Simulation summary

At the DFT (r2SCAN) level, NbWNi2Ge2 [Pmn2_1, #31] shows an average nearest-neighbor distance around W (CN = 16) of 2.934 Å.